| compound | space group | theory | result |
|---|---|---|---|
| FePd₆ | C2/m | r2SCAN | net magnetization 0.62 T; spin polarization P at the Fermi energy -61 % |
| LiBaBiCl₆ | P312 | r2SCAN shifted to the HSE06 gap + spin-orbit coupling | refractive index in the long-wavelength limit 1.88; ε∞ 3.54; refractive index at 589 nm 1.95; Δn(λ → ∞) 0.024; Δn at 589 nm 0.028; Abbe number Vd 16 |
| Ca₂Pt₄CuAl₃ | P4̄m2 | r2SCAN | first-neighbor distance r(Pt–Al) 2.45 Å; first-neighbor distance r(Pt–Cu) 2.55 Å; first-neighbor distance r(Ca–Pt) 3.11 Å |
| C₁₃H₁₉NO | Cc | r2SCAN+rVV10 | mean net atomic charge of C from Bader analysis 0.12 e; mean net atomic charge of H from Bader analysis 0.05 e; mean net atomic charge of O from Bader analysis -1.17 e; mean net atomic charge of N from Bader analysis -1.36 e |
| Cs3Sc2NpSe6 | C2/m | r2SCAN+rVV10 | VB1–VB2 splitting in the spin channel of the VBM 0.02 eV |
| HfInH | P6̄m2 | r2SCAN | optical absorption per unit volume of a small spherical particle in water between 400 and 700 nm 13 μm²/μm³; optical absorption per unit volume of a small spherical particle in water between 700 and 1350 nm 7.5 μm²/μm³ |
| BaMn(AsO₄)₂ | C2/m | r2SCAN+U shifted to the HSE06 gap | refractive index in the long-wavelength limit 1.93; ε∞ 3.71; refractive index at 589 nm 1.99; Δn(λ → ∞) 0.040; Δn at 589 nm 0.046; Abbe number Vd 20 |
| Ni₃Cu | P6₃/mmc | r2SCAN | volume 10.7 Å3/atom |
| ZrMoO4 | C2/m | r2SCAN+U | Zr 4d orbital occupancy per atom 1.7; barycentre of the filled part of the Zr 4d band referenced to the valence band edge Ev -4.56 eV; Mo 4d orbital occupancy per atom 3.7; barycentre of the filled part of the Mo 4d band referenced to the valence band edge Ev -3.57 eV; O 2p orbital occupancy per atom 4.9; barycentre of the filled part of the O 2p band referenced to the valence band edge Ev -3.68 eV |
| Ni₂PtCu | I4̄m2 | r2SCAN | optical reflectivity R at 450 nm 62 %; optical reflectivity R at 550 nm 67 %; optical reflectivity R at 633 nm 69 %; optical reflectivity R at 650 nm 69 % |
| SrCoAl₂ | Cmcm | r2SCAN | real part of the dielectric constant at a wavelength of 633 nm -3.6; absorptive part ε2 of the complex permittivity for 633 nm light 11 |
| Y₂NiPd | Pmn2₁ | r2SCAN | ħω_p (intraband, unscreened) 3.64 eV; lowest unscreened intraband plasma energy over electric-field directions 2.95 eV; lowest plasmon excitation energy 12.01 eV; LSPR quality factor −ε′/ε″ (λ = 633 nm) 0.16; percentage of solar radiation absorbed by an opaque slab 41 %; luminous transmittance of a 10 nm thick film 26 % |